First-principles data

## Ra2Sn (space group Fm-3m), (111) face, 4.9-Å-thick slab
HSE06 results
theoretical smallest direct gap: 0.849 eV